Crystal, Case, Theory, Remark, Initial-state ΔBE(Ga 1s) vs. the Ga mean in the defect-free film [eV], Initial-state chemical shift of the Ga 1s XPS binding energy from the same atom's defect-free value [eV]
a-GaZnO (Ga:Zn = 2:1), "Ga atom (bonded to 4 O; 3.96 Å from the defect) at interstitial H (charge -1; as H on metal; nearest metals Ga at 1.6 Å, Zn at 1.9 Å, Ga at 3.0 Å, Ga at 3.3 Å and Ga at 3.6 Å)", r2SCAN, "not checked against measurements; a learned potential made the glass; usually not the lowest form at this charge; includes a lasting rearrangement of the glass; without the cell's charged background, about 0.2 eV higher per unit of positive charge; with the core hole its sign may differ", 0.13, -0.07
Ga2O3 with an amorphous structure, "Ga atom (bonded to 4 O; 1.76 Å from the defect) at an O vacancy (charge +2; the missing O was bonded to 3 Ga; nearest metals Ga at 1.7 Å, Ga at 2.0 Å, Ga at 2.8 Å, Ga at 3.3 Å and Ga at 3.3 Å)", r2SCAN, "not checked against measurements; a learned potential made the glass; includes a lasting rearrangement of the glass; without the cell's charged background, about 0.2 eV higher per unit of positive charge; with the core hole its sign may differ", 0.34, 0.23
amorphous In-Ga oxide (In:Ga = 1:2), "Ga atom (bonded to 5 O; 3.14 Å from the defect) at interstitial H (charge -1; as H on metal; nearest metals Ga at 1.5 Å, Ga at 2.5 Å, Ga at 3.0 Å, Ga at 3.1 Å and Ga at 3.3 Å)", r2SCAN, "not checked against measurements; a learned potential made the glass; usually not the lowest form at this charge; without the cell's charged background, about 0.2 eV higher per unit of positive charge; with the core hole its sign may differ", 0.20, 0.09
amorphous In-Ga oxide (In:Ga = 1:1), "Ga atom (with a share of the trapped electrons; neighbours O at 1.89, 1.89, 2.02 and 2.16 Å; nearest metal In at 2.72 Å; 1.71 Å from the defect) at an O vacancy holding one H (charge -1; as H on metal; the missing O was bonded to 1 In and 3 Ga; nearest metals In at 1.5 Å, Ga at 1.7 Å, Ga at 2.1 Å, Ga at 2.7 Å and Ga at 3.0 Å)", r2SCAN, "not checked against measurements; a learned potential made the glass; metals trap two of the electrons, and in HSE06 such forms are almost never as stable as charge +1; includes a lasting rearrangement of the glass; without the cell's charged background, about 0.2 eV higher per unit of positive charge; with the core hole its sign may differ", 0.04, 0.06
a-GaZnO (Ga:Zn = 5:1), "Ga atom (bonded to 4 O; 3.37 Å from the defect) at interstitial H (charge -1; as H on metal; nearest metals Ga at 1.6 Å, Zn at 2.2 Å, Zn at 2.8 Å, Ga at 2.9 Å and Ga at 3.0 Å)", r2SCAN, "not checked against measurements; a learned potential made the glass; usually not the lowest form at this charge; without the cell's charged background, about 0.2 eV higher per unit of positive charge; with the core hole its sign may differ", 0.15, 0.17
amorphous InGaZnO_x (In/Ga/Zn molar ratio 1/4/1), "Ga atom (bonded to 4 O; to 5 O without the defect; 2.50 Å from the defect) at interstitial H (charge -1; as a hydroxyl; nearest metals Ga at 2.5 Å, Ga at 2.5 Å, Ga at 2.7 Å, Ga at 2.9 Å and Zn at 2.9 Å)", r2SCAN, "not checked against measurements; a learned potential made the glass; metals trap two of the electrons, and in HSE06 such forms are almost never as stable as charge +1; includes a lasting rearrangement of the glass; without the cell's charged background, about 0.2 eV higher per unit of positive charge; with the core hole its sign may differ", 0.07, 0.10
a-InGaO (In:Ga = 1:5), "Ga atom (bonded to 4 O; 3.73 Å from the defect) at an O vacancy (charge 0; the missing O was bonded to 3 Ga; nearest metals Ga at 1.5 Å, Ga at 1.6 Å, Ga at 2.3 Å, In at 3.5 Å and Ga at 3.7 Å)", r2SCAN, not checked against measurements; a learned potential made the glass; with the core hole its sign may differ, -0.32, -0.12
a-GaZnO (Ga:Zn = 1:1), "Ga atom (bonded to 5 O; to 4 O without the defect; 2.39 Å from the defect) at an O vacancy (charge +2; the missing O was bonded to 1 Ga and 2 Zn; nearest metals Zn at 1.9 Å, Ga at 2.4 Å, Zn at 2.4 Å, Ga at 2.7 Å and Zn at 2.8 Å)", r2SCAN, "not checked against measurements; a learned potential made the glass; without the cell's charged background, about 0.2 eV higher per unit of positive charge; with the core hole its sign may differ", 0.18, 0.46